Lu substituting for Y in YFeC (P42/mmc) (1 in 8) was studied in DFT (PBEsol), where its density of states within about 0.4 eV of the Fermi level equals 0.758 states/eV per atom, its spin polarisation near the Fermi level equals -31.44 %, its net spin moment of the cell equals 8.955 μB and its largest spin moment on one atom equals 1.198 μB.
Si4GeCSn2 (Pm) was studied in DFT-LDA, where its density of states within about 0.4 eV of the Fermi level equals 0.159 states/eV per atom.
Within MS2, S_B in Mn2B (I4/mcm) (1 in every 8 substituted) is found to have a density of states within about 0.4 eV of the Fermi level of 1.026 states/eV per atom.
Within DFT (PBEsol), neutral Al_Co (next to 4 Al, 4 Co and 4 Ni) in RhCo6Ni2Al3 (Fmmm) (calculated in a cell of 36 atoms) (remark: doubtful: it relaxed to a cell whose proportions differ from the given one's by over 8%) is found to have a density of states within about 0.4 eV of the Fermi level of 1.143 states/eV per atom, a spin polarisation near the Fermi level of -44.15 %, a net spin moment of the cell of 22.52 μB and a largest spin moment on one atom of 1.272 μB.
Within rVV10, Ge2SbTeSe2 (Pm) is found to have a density of states within about 0.4 eV of the Fermi level of 0.250 states/eV per atom and an energy of mixing from Ge2SbSe3 and Ge2SbTe3 in the P21/m structure of 12.93 meV/atom.
Within DFT (PBEsol), Ir_In in rock salt InP (6.25% Ir-doped) is found to have a density of states within about 0.4 eV of the Fermi level of 0.450 states/eV per atom.
P_C (next to 5 Nb) in TiNbCN (P-6m2) (8.33% P-doped) was studied in AM05, where its density of states within about 0.4 eV of the Fermi level equals 0.496 states/eV per atom.
ZrMoS2Te2 (Cm) was studied in r²SCAN+rVV10, where its density of states within about 0.4 eV of the Fermi level equals 0.590 states/eV per atom.
Neutral V_Zn (next to 2 Rh and 8 Zn) in LaRhZn11 (P-1) (calculated in a cell of 26 atoms) was studied in HSE06 hybrid DFT, where its density of states within about 0.4 eV of the Fermi level equals 0.346 states/eV per atom.
CoCu3Al6 (P3m1) was studied in r2SCAN meta-GGA, where its density of states within about 0.4 eV of the Fermi level equals 0.187 states/eV per atom.
Within AM05, Si_Ga in Mo2GaC MAX phase (1 in every 8 substituted) is found to have a density of states within about 0.4 eV of the Fermi level of 0.576 states/eV per atom.
Within WC, Ca2La2Ru (P4/mmm) is found to have a density of states within about 0.4 eV of the Fermi level of 0.950 states/eV per atom.
Ta2CoAl3 (P6_3/mmc) was studied in r²SCAN+rVV10, where its density of states within about 0.4 eV of the Fermi level equals 0.668 states/eV per atom.
Y5HfP6 (C2/m) was studied in BLYP, where its density of states within about 0.4 eV of the Fermi level equals 0.192 states/eV per atom.
Ti3MoRuCo (P4mm) was studied in optB86b-vdW, where its density of states within about 0.4 eV of the Fermi level equals 0.809 states/eV per atom.
Neutral V_Y (site 3 of 3) in Y5PdCu4 (P4/mmm) (calculated in a cell of 40 atoms) was studied in r2SCAN meta-GGA, where its density of states within about 0.4 eV of the Fermi level equals 0.645 states/eV per atom.
Au_Ag in AgIn (P6/mmm) (1 in every 18 substituted) was studied in r2SCAN meta-GGA, where its density of states within about 0.4 eV of the Fermi level equals 0.340 states/eV per atom.
Fe3Co2PtNi6 (Pmm2) was studied in DFT (PBEsol), where its density of states within about 0.4 eV of the Fermi level equals 0.815 states/eV per atom, its spin polarisation near the Fermi level equals -46.15 % and its largest spin moment on one atom equals 2.827 μB.
Pt2Cu3 (P42/m) was studied in optB88-vdW, where its density of states within about 0.4 eV of the Fermi level equals 0.617 states/eV per atom.
Pd_Au (site 1 of 2) in AuIn2 (P31m) (1 in every 9 substituted) was studied in TM, where its density of states within about 0.4 eV of the Fermi level equals 0.413 states/eV per atom.
Ca2RhAgN (P4/mmm) was studied in r²SCAN+D3(BJ)-ATM, where its density of states within about 0.4 eV of the Fermi level equals 0.356 states/eV per atom.
Within GFN1-xTB (tight binding), Cl_S (site 3 of 3) in TaMo3S6Se2 (P-6m2) (1 in every 18 substituted) (remark: doubtful: it relaxed to a cell whose proportions differ from the given one's by over 8%) is found to have a density of states within about 0.4 eV of the Fermi level of 0.348 states/eV per atom.
Within DFT-LDA, Ca6TaO8 (I4/mmm) is found to have a density of states within about 0.4 eV of the Fermi level of 0.288 states/eV per atom.
HfTi2N (Cmmm) was studied in WC, where its density of states within about 0.4 eV of the Fermi level equals 0.553 states/eV per atom.
Within r2SCAN meta-GGA, D019 WIr3 (P6_3/mmc) is found to have a density of states within about 0.4 eV of the Fermi level of 0.537 states/eV per atom.
La2Ni2GeSi (P4mm) was studied in DFT-LDA, where its density of states within about 0.4 eV of the Fermi level equals 0.815 states/eV per atom.
Within HSE06 hybrid DFT, LaRhSi (P213) is found to have a density of states within about 0.4 eV of the Fermi level of 0.311 states/eV per atom.
Fe6In2Sn3Pb (Imm2) was studied in r2SCAN meta-GGA (remark: not the ground state), where its density of states within about 0.4 eV of the Fermi level equals 0.514 states/eV per atom, its spin polarisation near the Fermi level equals -27.84 %, its shear modulus (Hill average) equals 51.84 GPa, its Young's modulus (Hill average) equals 128.2 GPa, its largest spin moment on one atom equals 2.569 μB and its energy of mixing from Fe3InSn2 and Fe3InPb2 in the P6/mmm structure equals 6.95 meV/atom.
Within DFT (PBEsol), La2Pt3Sn (P6_3/mmc) is found to have a density of states within about 0.4 eV of the Fermi level of 0.712 states/eV per atom.
Within DFT (PBEsol), Co_Ti in L12 TiPd3 (1 in every 8 substituted) is found to have a density of states within about 0.4 eV of the Fermi level of 0.467 states/eV per atom, a spin polarisation near the Fermi level of -32.93 %, a net spin moment of the cell of 2.968 μB and a largest spin moment on one atom of 2.218 μB.
A neutral Sn vacancy (next to 1 Ge and 3 Sn) in Sn3Ge3Si2 (R3m) (32-atom cell) was studied in HSE06 hybrid DFT, where its density of states within about 0.4 eV of the Fermi level equals 0.186 states/eV per atom.
Mo3Al8 (C2/m) was studied in DFT-LDA, where its density of states within about 0.4 eV of the Fermi level equals 0.211 states/eV per atom.